We ran PET-MAD, by classical dynamics at 300 K on CuGe64 (space group R-3m) (temperature: 1200) and found that its linear thermal expansion coefficient at 300 K from molecular dynamics with a universal interatomic potential is 7.6 ×10⁻⁶ K⁻¹.

When NaAu3Ge (space group Pa-3) (temperature: 1200) is calculated with PET-MAD, by classical dynamics at 300 K, the linear thermal expansion coefficient at 300 K from molecular dynamics with a universal interatomic potential is 23.1 ×10⁻⁶ K⁻¹.

We ran PET-MAD, by classical dynamics at 300 K on Ti4BN2 (space group Cmcm) (temperature: 1600) and found that its linear thermal expansion coefficient at 300 K from molecular dynamics with a universal interatomic potential is 9.6 ×10⁻⁶ K⁻¹.

We ran PET-OMat, by classical dynamics at 300 K on Ce3O2Se3 (space group I4/mmm) (temperature: 1200) and found that its linear thermal expansion coefficient at 300 K from molecular dynamics with a universal interatomic potential is 15.9 ×10⁻⁶ K⁻¹.

When AlRu2Pa (space group P4/mmm) (temperature: 1600) is calculated with PET-MAD, by classical dynamics at 300 K, the linear thermal expansion coefficient at 300 K from molecular dynamics with a universal interatomic potential is 9.1 ×10⁻⁶ K⁻¹.

When CeScSi (space group I4/mmm) (temperature: 1600) is calculated with PET-OMat, by classical dynamics at 300 K, the linear thermal expansion coefficient at 300 K from molecular dynamics with a universal interatomic potential is 10.9 ×10⁻⁶ K⁻¹.

When Al4ZrC4 (space group P-3m1) (temperature: 1600) is calculated with PET-MAD, by classical dynamics at 300 K, the linear thermal expansion coefficient at 300 K from molecular dynamics with a universal interatomic potential is 8.9 ×10⁻⁶ K⁻¹.

We ran PET-MAD, by classical dynamics at 300 K on Sc2AsS (space group R-3m) (temperature: 1800) and found that its linear thermal expansion coefficient at 300 K from molecular dynamics with a universal interatomic potential is 13.0 ×10⁻⁶ K⁻¹.

We ran PET-MAD, by classical dynamics at 300 K on Hf4CN (space group I41md) (temperature: 1600) and found that its linear thermal expansion coefficient at 300 K from molecular dynamics with a universal interatomic potential is 7.2 ×10⁻⁶ K⁻¹.

When ScHf2Sb (space group Cmcm) (temperature: 1800) is calculated with PET-MAD, by classical dynamics at 300 K, the linear thermal expansion coefficient at 300 K from molecular dynamics with a universal interatomic potential is 9.2 ×10⁻⁶ K⁻¹.

We ran PET-MAD, by classical dynamics at 300 K on Pt6AlGe (space group I-42m) (temperature: 1600) and found that its linear thermal expansion coefficient at 300 K from molecular dynamics with a universal interatomic potential is 12.9 ×10⁻⁶ K⁻¹.

When Mo2Nb6Hf (space group C2/m) (temperature: 1600) is calculated with PET-MAD, by classical dynamics at 300 K, the linear thermal expansion coefficient at 300 K from molecular dynamics with a universal interatomic potential is 5.5 ×10⁻⁶ K⁻¹.

When Sr2AlSbO6 (space group Fm-3m) (temperature: 1600) is calculated with PET-MAD, by classical dynamics at 300 K, the linear thermal expansion coefficient at 300 K from molecular dynamics with a universal interatomic potential is 12.3 ×10⁻⁶ K⁻¹.

When Cu3Au-type Pt3Zr (temperature: 1600) is calculated with PET-MAD, by classical dynamics at 300 K, the linear thermal expansion coefficient at 300 K from molecular dynamics with a universal interatomic potential is 12.5 ×10⁻⁶ K⁻¹.

We ran PET-MAD, by classical dynamics at 300 K on Al19Co6 (space group C2/m) (temperature: 1000) and found that its linear thermal expansion coefficient at 300 K from molecular dynamics with a universal interatomic potential is 12.3 ×10⁻⁶ K⁻¹.

When Hf5CN4 (space group R-3m) (temperature: 1600) is calculated with PET-MAD, by classical dynamics at 300 K, the linear thermal expansion coefficient at 300 K from molecular dynamics with a universal interatomic potential is 8.7 ×10⁻⁶ K⁻¹.

When BiPd9Ti2 (space group P4/mmm) (temperature: 1200) is calculated with PET-MAD, by classical dynamics at 300 K, the linear thermal expansion coefficient at 300 K from molecular dynamics with a universal interatomic potential is 16.3 ×10⁻⁶ K⁻¹.

We ran PET-MAD, by classical dynamics at 300 K on Ti6Ni7Ga16 (space group Fm-3m) (temperature: 1200) and found that its linear thermal expansion coefficient at 300 K from molecular dynamics with a universal interatomic potential is 15.2 ×10⁻⁶ K⁻¹.

When PdNdP (space group P6_3/mmc) (temperature: 1200) is calculated with PET-OMat, by classical dynamics at 300 K, the linear thermal expansion coefficient at 300 K from molecular dynamics with a universal interatomic potential is 13.3 ×10⁻⁶ K⁻¹.

We ran PET-OMat, by classical dynamics at 300 K on Au4Ti (space group I4/m) (temperature: 1000) and found that its linear thermal expansion coefficient at 300 K from molecular dynamics with a universal interatomic potential is 16.2 ×10⁻⁶ K⁻¹.

We ran PET-MAD, by classical dynamics at 300 K on Rh2Y3Si3 (space group Cmcm) (temperature: 1200) and found that its linear thermal expansion coefficient at 300 K from molecular dynamics with a universal interatomic potential is 10.5 ×10⁻⁶ K⁻¹.

We ran PET-MAD, by classical dynamics at 300 K on AgPt5Sc6 (space group Immm) (temperature: 1200) and found that its linear thermal expansion coefficient at 300 K from molecular dynamics with a universal interatomic potential is 15.9 ×10⁻⁶ K⁻¹.

When Hf3Ge (space group P4_2/n) (temperature: 1200) is calculated with PET-MAD, by classical dynamics at 300 K, the linear thermal expansion coefficient at 300 K from molecular dynamics with a universal interatomic potential is 8.1 ×10⁻⁶ K⁻¹.

We ran PET-MAD, by classical dynamics at 300 K on MoVC (space group P3m1) (temperature: 1600) and found that its linear thermal expansion coefficient at 300 K from molecular dynamics with a universal interatomic potential is 6.3 ×10⁻⁶ K⁻¹.

When V3C2 (space group Cmcm) (temperature: 1600) is calculated with PET-MAD, by classical dynamics at 300 K, the linear thermal expansion coefficient at 300 K from molecular dynamics with a universal interatomic potential is 8.8 ×10⁻⁶ K⁻¹.

When Zr4AlN2 (space group Cmcm) (temperature: 1600) is calculated with PET-MAD, by classical dynamics at 300 K, the linear thermal expansion coefficient at 300 K from molecular dynamics with a universal interatomic potential is 9.9 ×10⁻⁶ K⁻¹.